formula; symmetry; case; theory; remark; result
tetragonal Pd₅HgAs; No. 123; r2SCAN structure; LAK; -; "resistivity–mean free path product for transport along a, constant-λ approximation 14.4 ×10⁻¹⁶ Ω m²; (ρ₀λ)_c, constant mean free path 13.1 ×10⁻¹⁶ Ω m²; ρ·λ (constant-MFP model, with ρ taken as 3/Tr σ) 13.9 ×10⁻¹⁶ Ω m²"
unmodified HfO₂(001) in the monoclinic phase; -; ordered monolayer of the amine C4H11N (R-NH2 → RNH2*, R = butyl); r²SCAN+rVV10 on rev-vdW-DF2 geometries; "not checked against measurements; a small difference, which magnifies errors; at one density or more, includes a rearrangement of the surface"; ΔE_rxn per additional molecule for a coverage change from 2.53 to 3.79 nm⁻² (exothermic if negative) -1.5 eV
cubic ruthenium monoaluminide; No. 221; iron diffusion via vacancies, on Al's site, paired with a vacancy of Al; optB86b-vdW on r²SCAN geometries; "the same calculation in r2SCAN missed its lab check; the vacancy wasn't relaxed in its final electronic state"; activation energy of diffusion at a fixed vacancy concentration 3.79 eV
the first transition state in the aqueous oxidation of the Si-H bond of Si(GeH3)(SiH3)(OH)-H (a cluster model of SiGe) by HO2⁻; -; "3 further explicit waters, etchant at 1 mol/L, multistep oxidation; at this point: Si-O forms"; ωB97M-V/SMD//B3LYP-D4; -; "Wiberg bond order (WBO) of the silicon–hydrogen bond to the leaving group 0.84; IAO-derived charge of the silicon center 0.76 e; IAO charge on the leaving H -0.22 e; WBI of the forming Si–O bond 0.19"
complex of one oxygen vacancy and 2 fluorine atoms near the a-HfO₂/a-In₃GaZn₂O₈ interface; -; 0.0 Å into the amorphous HfO2 from interface 2; TASK; "one site in one model; one charge is only metastable; the glass itself may hold the carrier; the same calculation in HSE06 missed its lab check"; E_t − E_v (+2/0), a-In₃GaZn₂O₈ -0.28 eV
Ge(100)-(2×1), with one Cl on each dimer atom; -; "etch step (*Ge)2GeCl2 + HCl(g) → (*Ge)GeCl3 + *GeH (HCl breaking the Ge-Ge back bond; once the site has reacted with 1 Cl2), 1.28 nm² cell"; r²SCAN+rVV10; "this method missed its lab check on barriers; a lower path may exist; includes the strain of a crowded layer"; "E_a from the adsorbed state 1.05 eV; TS energy relative to separated reactants 0.90 eV; reverse activation barrier, E_a,rev 1.48 eV; effective barrier, defined as the largest rise from any state to a later state 1.05 eV"
acid-hydrolytic rupture of the Si–N linkage of Si(OH)₃-NH₂ (a molecular model of silicon nitride) by H₃O⁺ in aqueous media; -; 3 further explicit waters, etchant at 1 mol/L, an alternative to the lowest path found, associative path; r²SCAN-D4/SMD//B3LYP-D4; "this method missed its lab check; ωB97M-V's Si-N barriers are far below those from measured etch rates"; Gibbs energy of activation at 25 °C taken as the largest increase from the reactants or any preceding minimum 24.0 kJ mol⁻¹
a-InGaZnO (In:Ga:Zn = 5:1:3); -; "In atom (bonded to 5 O; 3.36 Å from the defect) at an O vacancy holding two H (charge 0; as two H on metals; the missing O was bonded to 3 In and 1 Zn; nearest metals In at 1.9 Å, In at 2.5 Å, In at 2.5 Å, Zn at 2.6 Å and In at 3.6 Å)"; r2SCAN meta-GGA; "such values missed their lab check, which had only other elements; a learned potential made the glass"; "indium-115 quadrupolar coupling C_Q 368 MHz; EFG asymmetry parameter η 0.67"
monoclinic (P21/c) ZrO2 with Te on 6.25% of the cation sites; -; stress-free, one quasi-random Zr30Te2O64 cell; r2SCAN meta-GGA; not checked against measurements; "pseudocubic short-axis length 5.176 angstrom; intermediate pseudocubic lattice constant 5.227 angstrom; longest edge of the pseudocubic cell 5.362 angstrom"
a-Ta₂O₅ with an OH site density of 4.7 sites/nm²; -; "reaction C2H5O* → C2H4 + O* + H* at a full inhibitor layer of ethanol (bound by EtOH + OH* → C2H5O* + H2O; 4.7 per nm²), 1.27 nm² cell"; transition-state theory on ωB97M-V//r²SCAN+rVV10; "r2SCAN+rVV10 missed its lab check on layers' densities and losses; one patch of a glass that a learned potential made; the slab has a lower form"; "Arrhenius activation energy of the forward reaction at 250 °C 2.19 eV; common logarithm of the forward-reaction rate coefficient in s⁻¹ at 250 °C -8.4; log10 of the reverse rate constant in s⁻¹ at 250 °C 3.3; −k_B d ln k_des/d(1/T) of the gaseous product at 250 °C 0.26 eV; 250 °C desorption rate constant of the gaseous product, as log10(k/s⁻¹) 12.3"
isolated neutral Cd–Cd diatomic system; -; lowest electronic state found, relative to the separate atoms; scalar-relativistic LDA; not checked against measurements; "E_int at R = 2.4 Å 0.443 eV; E_int at R = 2.6 Å 0.010 eV; E_int at R = 2.8 Å -0.163 eV; E_int at R = 3 Å -0.217 eV"
amorphous Ga-Zn mixed oxide with a molar Ga-to-Zn ratio of 1:2; -; "Zn atom (bonded to 4 O; 3.99 Å from the defect) at an O vacancy (charge 0; the missing O was bonded to 1 Ga and 3 Zn; nearest metals Zn at 1.5 Å, Ga at 1.7 Å, Zn at 2.0 Å, Zn at 3.1 Å and Zn at 3.2 Å)"; HSE06 on r²SCAN geometries; "such values missed their lab check; a learned potential made the glass"; nuclear quadrupole coupling constant C_Q of ⁶⁷Zn -34.6 MHz
NH₂ adsorbed on the bare (100) facet of Cu; -; coverage 0.99 per nm², intact; RPBE; -; minimum N-Cu distance between adsorbate N and surface Cu 1.98 angstrom
Rh(CO)₂ adsorbed on Rh(111) with an O precoverage of 9.9 nm⁻²; -; 1.01 nm² cell; RPBE//rev-vdW-DF2; "the same calculation in rev-vdW-DF2 missed its lab check on clean surfaces; the search may have missed a lower arrangement of the layer"; "formation energy referenced to solid Rh and gas-phase CH₄, H₂O and H₂ 4.06 eV; weakening of adsorption relative to the clean surface (positive if weaker) 0.68 eV"
H-covered amorphous InGaZnO₄ (5.2 H/nm², initially bare); -; 1.16 nm² cell; HSE06//r²SCAN+rVV10; "a rebuilt layer, which a real surface needn't reach; one patch of a glass that a learned potential made"; ΔV_vac relative to the unmodified surface, referenced to the bulk-like potential in the slab interior -0.91 eV
the reaction H2O* + F* → HF* + OH* on Co(0001); -; -; harmonic transition-state theory on r²SCAN+rVV10//rev-vdW-DF2; the same calculation in rev-vdW-DF2 missed its lab check on barriers; "log10(k_f/s⁻¹) at 200 °C, per site at unit coverages 8.3; log10(k_f/s⁻¹) at 300 °C, per site at unit coverages 8.8; log10(k_f/s⁻¹) at 400 °C, per site at unit coverages 9.3; log10 of the reverse rate constant in s⁻¹ at 300 °C, per site at unit coverages 11.0"
a-InGaZnO (In:Ga:Zn = 2:3:1); -; "O atom (bonded to 2 Ga; 2.65 Å from the defect) at interstitial H (charge -1; as H on metal; nearest metals Ga at 1.5 Å, Ga at 1.9 Å, Ga at 3.1 Å, Ga at 3.6 Å and In at 3.8 Å)"; LAK on r²SCAN geometries; "such values missed their lab check; a learned potential made the glass; usually not the lowest form at this charge; includes a lasting rearrangement of the glass"; ¹⁷O quadrupolar coupling constant C_Q -4.83 MHz
two-atom system of uncharged Zr and Xe in free space; -; lowest electronic state found, spin-unrestricted; scalar-relativistic LDA; unlike r2SCAN's; "twice the total spin projection (2S_z) at 0.6 Å 2; twice the total spin projection (2S_z) at 1.1 Å 0.00; twice the total spin projection (2S_z) at 1.3 Å 0.00; twice the total spin projection (2S_z) at 1.4 Å 2; twice the total spin projection (2S_z) at 1.5 Å 2; twice the total spin projection (2S_z) at 1.6 Å 2"
cluster of 5 Rh atoms on the bare NiAl(110) surface; -; lowest form found, unreacted with the surface; r²SCAN+rVV10; "this method missed its lab check; a larger cell may hold a lower, longer shape"; energy to remove one atom from the cluster as an isolated adatom 0.70 eV
[CoF₅(H₂O)]²⁻ anion in water; -; octahedral, singlet; B3LYP-D4/C-PCM with no outer waters; a species may have a lower form; max. harmonic vib. freq. 3775 cm⁻¹
amorphous In-Zn mixed oxide with a molar In-to-Zn ratio of 1:1; -; "Zn atom (neighbours O at 1.93, 1.95 and 2.06 Å; H at 1.71 Å; nearest metal Zn at 2.97 Å; 1.71 Å from the defect) at an O vacancy holding one H (charge -1; as H on metal; the missing O was bonded to 1 In and 3 Zn; nearest metals Zn at 1.8 Å, Zn at 2.1 Å, In at 2.2 Å, Zn at 2.4 Å and Zn at 3.3 Å)"; r2SCAN meta-GGA; "not checked against measurements; a learned potential made the glass; it may ionize in a larger cell; metals trap two of the electrons, and in HSE06 such forms are almost never as stable as charge +1; without the cell's charged background, about 0.2 eV higher per unit of positive charge; with the core hole its sign may differ"; "Zn 1s binding energy shift without final-state effects, relative to the Zn average in the defect-free film 0.58 eV; change in the atom's initial-state Zn 1s binding energy on introducing the defect 0.75 eV"
amorphous In-Ga-Zn oxide (In:Ga:Zn = 1:3:6); -; "O atom (bonded to 1 In and 3 Zn; 3.33 Å from the defect) at an O vacancy (charge 0; the missing O was bonded to 4 Zn; nearest metals Zn at 1.6 Å, Zn at 1.7 Å, Zn at 1.8 Å, Zn at 1.9 Å and Zn at 2.7 Å)"; r2SCAN meta-GGA; "such values missed their lab check; a learned potential made the glass"; "¹⁷O quadrupolar coupling constant C_Q -3.94 MHz; EFG asymmetry parameter η 0.44"
pristine α-MoO₃(010); -; ligand transfer O* + MoF6 → O-MoF5* + F*, which hands F to a top Mo atom (originally bonded to 6 O), 1.29 nm² cell; r²SCAN+rVV10; the slab may be too thin; "ΔZPE of activation from the adsorbed state 0.01 eV; ZPE correction to E_TS (referenced to separated reactants) 0.03 eV; zero-point energy correction to the pre-reaction adsorption energy 0.02 eV; zero-point correction to ΔE_r, infinitely separated reactants to product 0.03 eV"
amorphous In-Ga-Zn oxide (In:Ga:Zn = 1:3:2); -; "Ga atom (with a share of the trapped electrons; neighbours O at 1.90, 1.92 and 1.95 Å; nearest metal Ga at 2.40 Å; 1.79 Å from the defect) at an O vacancy holding one H (charge -1; as H on metal; the missing O was bonded to 3 Ga; nearest metals Ga at 1.6 Å, Ga at 1.8 Å, Ga at 2.1 Å, Ga at 3.4 Å and Ga at 3.6 Å)"; r²SCAN ΔSCF; "not checked against measurements; a learned potential made the glass; metals trap two of the electrons, and in HSE06 such forms are almost never as stable as charge +1; without the cell's charged background, about 0.2 eV higher per unit of positive charge"; Ga 2p core-level binding energy shift relative to the Ga average in the defect-free film -0.57 eV
wz-CoO(0001) with 5.7 bridging OH nm⁻², as a model of the native oxide on cobalt; -; reaction OH* + BuSH → SBu* + H2O (BuSH = butanethiol), 1.40 nm² cell; r²SCAN+rVV10; "this method missed its lab check on barriers; includes a rearrangement of the surface"; activation barrier relative to the adsorbed state 0.10 eV
vacuum-separated ZrO₂ (100) slab containing 8 cation planes and constructed from the non-centrosymmetric orthorhombic structure (space group Pca2_1); -; polar axis c, with 2 H2O taken up on each face per 26 Å² cell; r²SCAN on r²SCAN+rVV10 geometries; not checked against measurements; "total energy referenced to the bulk monoclinic (P21/c) crystal and isolated H₂O molecules at T = 0 K 23.3 meV per cation; ΔE_bulk of the parent phase relative to the m-phase (P21/c) 50.0 meV per cation"
Cu monomer on Ru(0001) with a quarter of the first-layer atoms replaced by Cr; -; -; transition-state theory on r²SCAN+rVV10 with PBEsol's prefactor; "not checked against measurements; the added element's arrangement is assumed"; "adatom hop rate per path along the easy diffusion direction at 25 °C 2e+07 s⁻¹; adatom hop rate per path along the easy diffusion direction at 100 °C 2.1e+08 s⁻¹; adatom hop rate per path along the easy diffusion direction at 250 °C 2.8e+09 s⁻¹; adatom hop rate per path along the easy diffusion direction at 400 °C 1.2e+10 s⁻¹"
bare Mo(110); -; "tetrakis(dimethylamido)hafnium adsorbed on a full inhibitor layer of bis(dimethylamino)dimethylsilane (bound by SiMe2(NMe2)2 → SiC6H17N2* + ½ H2; 2.0 per nm²), less one molecule per cell,, 1.54 nm² cell"; rev-vdW-DF2//r²SCAN+rVV10; "not checked against measurements; the inhibitors move aside, over an unknown barrier"; adsorption energy of the intact molecule, negative when bound -1.05 eV
gaseous MoI4; -; 10 Pa in 100 Pa of N2; unimolecular rate theory on CCSD(T)//PBE0-D3(BJ); the same calculation in ωB97M-V missed its lab check on main-group rates; "upper bound on the total one-step unimolecular decomposition rate constant, as log10(k/s⁻¹), at 100 °C -14.2; upper bound on the total one-step unimolecular decomposition rate constant, as log10(k/s⁻¹), at 200 °C -8.4; upper bound on the total one-step unimolecular decomposition rate constant, as log10(k/s⁻¹), at 300 °C -4.8; upper bound on the total one-step unimolecular decomposition rate constant, as log10(k/s⁻¹), at 400 °C -2.3; temperature at which the maximum estimate of the total one-step unimolecular dissociation rate reaches 0.01 s⁻¹ 415 °C"
two-atom system of uncharged Cr and Mo in free space; -; lowest electronic state found, spin-unrestricted; scalar-relativistic LDA; unlike r2SCAN's; "twice the total spin projection (2S_z) at 0.4 Å 0.00; twice the total spin projection (2S_z) at 0.5 Å 2"
cubic Cu₂ScAl; No. 225; (001) top surface, current along [110], single crystal with fully diffuse surfaces; r²SCAN + a Boltzmann size-effect model; "not checked against measurements; its bulk resistivity comes from a calculation that missed its lab check"; "295 K resistivity of a square nanowire, 5 nm × 5 nm cross-section 42.3 micro-ohm cm; 295 K resistivity of a square nanowire, 10 nm × 10 nm cross-section 27.2 micro-ohm cm; 295 K resistivity of a square nanowire, 20 nm × 20 nm cross-section 19.8 micro-ohm cm"
SiCl₂I₂* → SiClI₂* + Cl* on the Si/Ti-terminated C54-TiSi₂(131) surface (lattice parameters a < b < c); -; -; optB88-vdW//rev-vdW-DF2; "the same calculation in rev-vdW-DF2 missed its lab check; an adsorbate has partly split; it probably has a faster way to split"; E_a from the adsorbed reactant 0.01 eV